Computed values

r2SCAN+U run on Rb5LiNiSi2O8 (C2/c) finished: Rb 4p PDOS per atom integrated over occupied states = 6.0, DOS-weighted average of E − E_VBM over occupied Rb 4p states = -10.19 eV, Ni 3d PDOS per atom integrated over occupied states = 8.5, DOS-weighted average of E − E_VBM over occupied Ni 3d states = -1.17 eV, Si 3p PDOS per atom integrated over occupied states = 0.9, DOS-weighted average of E − E_VBM over occupied Si 3p states = -4.02 eV
DFT-r2SCAN run on Pd6Pt2Bi (C2/m) finished: Pd 4d PDOS per atom integrated over occupied states = 9.3, EF-referenced center of mass of the occupied Pd 4d partial DOS = -2.52 eV, Pt 5d PDOS per atom integrated over occupied states = 9.0, EF-referenced center of mass of the occupied Pt 5d partial DOS = -2.87 eV, Bi 6s PDOS per atom integrated over occupied states = 1.7, EF-referenced center of mass of the occupied Bi 6s partial DOS = -11.54 eV
r2SCAN+U run on Na2CePuBr8 (P2/m) finished: Ce 5d PDOS per atom integrated over occupied states = 1.6, Ce 4f PDOS per atom integrated over occupied states = 1.2, DOS-weighted average of E − E_VBM over occupied Ce 4f states = -0.13 eV, Pu 6d PDOS per atom integrated over occupied states = 1.8, Pu 5f PDOS per atom integrated over occupied states = 5.2, DOS-weighted average of E − E_VBM over occupied Pu 5f states = -0.89 eV
DFT-r2SCAN run on BaPdPtGa5 (Imm2) finished: Ga 4s PDOS per atom integrated over occupied states = 1.2, EF-referenced center of mass of the occupied Ga 4s partial DOS = -6.30 eV, Ga 4p PDOS per atom integrated over occupied states = 2.1, EF-referenced center of mass of the occupied Ga 4p partial DOS = -3.45 eV
DFT-r2SCAN run on FeRh4CuAl2 (P4/mmm) finished: Fe 3d PDOS per atom integrated over occupied states = 6.3, EF-referenced center of mass of the occupied Fe 3d partial DOS = -3.91 eV, Rh 4d PDOS per atom integrated over occupied states = 8.5, EF-referenced center of mass of the occupied Rh 4d partial DOS = -2.68 eV, Cu 3d PDOS per atom integrated over occupied states = 9.7, EF-referenced center of mass of the occupied Cu 3d partial DOS = -2.39 eV
r2SCAN+U+rVV10 run on FeHCl4 (P21/m) finished: Fe 3d PDOS per atom integrated over occupied states = 5.9, DOS-weighted average of E − E_VBM over occupied Fe 3d states = -5.31 eV, H 1s PDOS per atom integrated over occupied states = 0.4, DOS-weighted average of E − E_VBM over occupied H 1s states = -4.34 eV, Cl 3p PDOS per atom integrated over occupied states = 5.4, DOS-weighted average of E − E_VBM over occupied Cl 3p states = -1.50 eV
DFT-r2SCAN run on Au7Ga3 (P63mc) finished: Au 5d PDOS per atom integrated over occupied states = 9.7, EF-referenced center of mass of the occupied Au 5d partial DOS = -4.75 eV, Ga 4s PDOS per atom integrated over occupied states = 1.4, EF-referenced center of mass of the occupied Ga 4s partial DOS = -6.89 eV, Ga 4p PDOS per atom integrated over occupied states = 2.4, EF-referenced center of mass of the occupied Ga 4p partial DOS = -4.27 eV
r2SCAN+U run on double perovskite Sr2CoUO6 finished: O 2p PDOS per atom integrated over occupied states = 4.9, DOS-weighted average of E − E_VBM over occupied O 2p states = -2.71 eV
r2SCAN+U run on VOF2 (Cc) finished: V 3d PDOS per atom integrated over occupied states = 2.9, DOS-weighted average of E − E_VBM over occupied V 3d states = -3.45 eV, O 2p PDOS per atom integrated over occupied states = 4.6, DOS-weighted average of E − E_VBM over occupied O 2p states = -3.47 eV, F 2p PDOS per atom integrated over occupied states = 5.6, DOS-weighted average of E − E_VBM over occupied F 2p states = -4.65 eV
r2SCAN+U run on Ca2LaFe2GaO8 (Pm) finished: Ga 4s PDOS per atom integrated over occupied states = 0.5, DOS-weighted average of E − E_VBM over occupied Ga 4s states = -6.39 eV, Ga 4p PDOS per atom integrated over occupied states = 0.7, DOS-weighted average of E − E_VBM over occupied Ga 4p states = -4.13 eV, O 2p PDOS per atom integrated over occupied states = 5.1, DOS-weighted average of E − E_VBM over occupied O 2p states = -2.65 eV
r2SCAN+rVV10 run on CeBr8 (C2/c) finished: Ce 5d PDOS per atom integrated over occupied states = 2.0, Ce 4f PDOS per atom integrated over occupied states = 1.0, DOS-weighted average of E − E_VBM over occupied Ce 4f states = -1.47 eV, Br 4p PDOS per atom integrated over occupied states = 5.1, DOS-weighted average of E − E_VBM over occupied Br 4p states = -1.99 eV
r2SCAN+U run on TiTa3O6 (R-3) finished: Ti 3d PDOS per atom integrated over occupied states = 2.0, DOS-weighted average of E − E_VBM over occupied Ti 3d states = -5.80 eV, Ta 5d PDOS per atom integrated over occupied states = 3.1, DOS-weighted average of E − E_VBM over occupied Ta 5d states = -3.26 eV, O 2p PDOS per atom integrated over occupied states = 4.9, DOS-weighted average of E − E_VBM over occupied O 2p states = -5.63 eV
DFT-r2SCAN run on NaBiMoO4(SO4) (I-4) finished: S 3p PDOS per atom integrated over occupied states = 1.2, DOS-weighted average of E − E_VBM over occupied S 3p states = -6.28 eV, O 2p PDOS per atom integrated over occupied states = 4.8, DOS-weighted average of E − E_VBM over occupied O 2p states = -2.53 eV
r2SCAN+rVV10 run on Tl4ZnBr6 (P4/mnc) finished: Tl 6s PDOS per atom integrated over occupied states = 1.9, DOS-weighted average of E − E_VBM over occupied Tl 6s states = -3.54 eV, Tl 6p PDOS per atom integrated over occupied states = 0.9, Zn 3d PDOS per atom integrated over occupied states = 10, DOS-weighted average of E − E_VBM over occupied Zn 3d states = -6.11 eV, Br 4p PDOS per atom integrated over occupied states = 5.4
r2SCAN+rVV10 run on C30H32N4O2S2 (P-1) finished: N 2p PDOS per atom integrated over occupied states = 3.6, DOS-weighted average of E − E_VBM over occupied N 2p states = -5.05 eV, S 3p PDOS per atom integrated over occupied states = 4.4, DOS-weighted average of E − E_VBM over occupied S 3p states = -1.24 eV
r2SCAN+rVV10 run on C5H10BrN3O (P-1) finished: N 2p PDOS per atom integrated over occupied states = 3.6, DOS-weighted average of E − E_VBM over occupied N 2p states = -5.95 eV, Br 4p PDOS per atom integrated over occupied states = 5.7, DOS-weighted average of E − E_VBM over occupied Br 4p states = -1.65 eV
DFT-r2SCAN run on K2Cu3CdF12 (R-3m) finished: F 2p PDOS per atom integrated over occupied states = 5.7, EF-referenced center of mass of the occupied F 2p partial DOS = -3.86 eV
DFT-r2SCAN run on Ba5PdN (C2/c) finished: Ba 5p PDOS per atom integrated over occupied states = 6.0, EF-referenced center of mass of the occupied Ba 5p partial DOS = -14.27 eV, Pd 4d PDOS per atom integrated over occupied states = 9.7, EF-referenced center of mass of the occupied Pd 4d partial DOS = -2.78 eV, N 2p PDOS per atom integrated over occupied states = 4.7, EF-referenced center of mass of the occupied N 2p partial DOS = -1.97 eV
r2SCAN+rVV10 run on C6H3ClN2O4 (P212121) finished: N 2p PDOS per atom integrated over occupied states = 1.9, DOS-weighted average of E − E_VBM over occupied N 2p states = -7.72 eV, Cl 3p PDOS per atom integrated over occupied states = 5.0, DOS-weighted average of E − E_VBM over occupied Cl 3p states = -2.61 eV
DFT-r2SCAN run on CsRb3Hg2Pb2 (Pm) finished: Cs 5p PDOS per atom integrated over occupied states = 6.0, DOS-weighted average of E − E_VBM over occupied Cs 5p states = -10.23 eV, Rb 4p PDOS per atom integrated over occupied states = 6.0, DOS-weighted average of E − E_VBM over occupied Rb 4p states = -12.85 eV, Hg 5d PDOS per atom integrated over occupied states = 9.9, DOS-weighted average of E − E_VBM over occupied Hg 5d states = -7.23 eV
r2SCAN+rVV10 run on Th5Bi3 (P63/mcm) finished: Th 6d PDOS per atom integrated over occupied states = 3.0, EF-referenced center of mass of the occupied Th 6d partial DOS = -1.93 eV, Th 5f PDOS per atom integrated over occupied states = 0.4, EF-referenced center of mass of the occupied Th 5f partial DOS = -1.40 eV, Bi 6s PDOS per atom integrated over occupied states = 1.5, EF-referenced center of mass of the occupied Bi 6s partial DOS = -11.40 eV
DFT-r2SCAN run on Fe2CoPtN (P4/mmm) finished: N 2p PDOS per atom integrated over occupied states = 4.4, EF-referenced center of mass of the occupied N 2p partial DOS = -6.71 eV
r2SCAN+U run on Cs2NiIrO6 (P-3m1) finished: Cs 5p PDOS per atom integrated over occupied states = 6.0, DOS-weighted average of E − E_VBM over occupied Cs 5p states = -6.56 eV, Ni 3d PDOS per atom integrated over occupied states = 8.0, DOS-weighted average of E − E_VBM over occupied Ni 3d states = -3.92 eV, Ir 5d PDOS per atom integrated over occupied states = 6.1, DOS-weighted average of E − E_VBM over occupied Ir 5d states = -4.68 eV
r2SCAN+rVV10 run on K2Sc2SnS6 (C2/m) finished: S 3p PDOS per atom integrated over occupied states = 4.9, DOS-weighted average of E − E_VBM over occupied S 3p states = -1.73 eV
r2SCAN+U run on Ba2CuRuO6 (I4/mmm) finished: Ba 5p PDOS per atom integrated over occupied states = 5.9, EF-referenced center of mass of the occupied Ba 5p partial DOS = -10.90 eV, Cu 3d PDOS per atom integrated over occupied states = 9.1, EF-referenced center of mass of the occupied Cu 3d partial DOS = -4.23 eV, Ru 4d PDOS per atom integrated over occupied states = 5.5, EF-referenced center of mass of the occupied Ru 4d partial DOS = -4.76 eV
DFT-r2SCAN run on SrCaPd2As2 (P-3m1) finished: Pd 4d PDOS per atom integrated over occupied states = 9.4, EF-referenced center of mass of the occupied Pd 4d partial DOS = -2.87 eV, As 4s PDOS per atom integrated over occupied states = 1.7, EF-referenced center of mass of the occupied As 4s partial DOS = -10.85 eV, As 4p PDOS per atom integrated over occupied states = 4.2, EF-referenced center of mass of the occupied As 4p partial DOS = -2.57 eV
DFT-r2SCAN run on Y2Co3Ga4 (Fmmm) finished: Y 4d PDOS per atom integrated over occupied states = 2.2, EF-referenced center of mass of the occupied Y 4d partial DOS = -2.45 eV, Co 3d PDOS per atom integrated over occupied states = 7.8, EF-referenced center of mass of the occupied Co 3d partial DOS = -2.30 eV, Ga 4s PDOS per atom integrated over occupied states = 1.2, EF-referenced center of mass of the occupied Ga 4s partial DOS = -6.59 eV
DFT-r2SCAN run on CsIrPbH6 (P3m1) finished: Pb 6p PDOS per atom integrated over occupied states = 1.7, DOS-weighted average of E − E_VBM over occupied Pb 6p states = -2.83 eV, H 1s PDOS per atom integrated over occupied states = 1.2, DOS-weighted average of E − E_VBM over occupied H 1s states = -3.13 eV
r2SCAN+rVV10 run on C14H15N3O5S2 (P1) finished: N 2p PDOS per atom integrated over occupied states = 3.3, DOS-weighted average of E − E_VBM over occupied N 2p states = -6.09 eV, S 3p PDOS per atom integrated over occupied states = 2.7, DOS-weighted average of E − E_VBM over occupied S 3p states = -3.69 eV
r2SCAN+U run on BiMgCrO5 (P21/c) finished: O 2p PDOS per atom integrated over occupied states = 5.0, DOS-weighted average of E − E_VBM over occupied O 2p states = -4.18 eV
DFT-r2SCAN run on Rh2ZrIn (I4/mmm) finished: In 5p PDOS per atom integrated over occupied states = 2.2, EF-referenced center of mass of the occupied In 5p partial DOS = -3.48 eV
DFT-r2SCAN run on CoNi3Ga4 (I4/mmm) finished: Ga 4p PDOS per atom integrated over occupied states = 2.4, EF-referenced center of mass of the occupied Ga 4p partial DOS = -4.82 eV